Calculated properties

Formula, Method, Remark, Thermochemical threshold energy at 0 K [eV]
gas-phase dissociative ionization e⁻ + Si(tBu)Cl3 → Si(tBu)Cl2 + Cl⁺ + 2 e⁻, PBE0-D3(BJ)//ωB97X-D3(BJ), not checked against measurements, 17.66
the gas-phase dissociative ionization e⁻ + BMeBr2 → BBr2⁺ + CH3 + 2 e⁻, PBE0-D3(BJ)//ωB97X-D3(BJ), not checked against measurements, 11.58
gas-phase dissociative ionization e⁻ + AuMe3 → AuMe2 + CH3⁺ + 2 e⁻, PBE0-D3(BJ)//ωB97X-D3(BJ), not checked against measurements, 11.68
the gas-phase dissociative electron attachment e⁻ + SnCl2(NH3) → SnCl(NH3) + Cl⁻, B2GP-PLYP-D3(BJ)//ωB97X-D3(BJ), not checked against measurements, 0.63
gas-phase ion-pair process e⁻ + Ga(OAc)₂ → Ga(OAc)⁺ + OAc⁻ + e⁻, ωB97M-V//ωB97X-D3(BJ), not checked against measurements, 8.05
gas-phase dissociative electron attachment e⁻ + Al(allyl)Me2 → AlMe2⁻ + allyl, B2GP-PLYP-D3(BJ)//ωB97X-D3(BJ), not checked against measurements, 2.08
the gas-phase dissociative electron attachment e⁻ + InBr2I → InBr2⁻ + I, r²SCAN-D4//ωB97X-D3(BJ), not checked against measurements, -0.67
"process e⁻ + W(CO)₂(PH₃) → W(CO)₂⁻ + PH₃ (DEA, gas phase)", r²SCAN-D4//ωB97X-D3(BJ), not checked against measurements, 0.38
gas-phase dissociative ionization e⁻ + BHMe2 → BMe2 + H⁺ + 2 e⁻, CCSD(T)//ωB97X-D3(BJ), not checked against measurements, 18.02
Mo(SiH₃)F₄ + F⁺ + 2e⁻ channel in the electron ionization of gas-phase Mo(SiH₃)F₅, B2GP-PLYP-D3(BJ)//ωB97X-D3(BJ), not checked against measurements, 20.87
dissociative electron attachment to gas-phase GeH₃(CF₃) yielding GeH₂(CF₃)⁻ + H, ωB97M-V//ωB97X-D3(BJ), not checked against measurements, 1.13
gas-phase ion-pair formation e⁻ + InMe(NEt2) → In(NEt2)⁺ + CH3⁻ + e⁻, B2GP-PLYP-D3(BJ)//ωB97X-D3(BJ), not checked against measurements, 7.45